First-principles data

Q: What does DFT (r2SCAN) give for neutral Ge on the Mo site (next to 10 Si) in W2Mo2GeSi7 (No. 99) (supercell size: 48 atoms, reference: pure elements)?
A: The formation energy is 6.6 eV.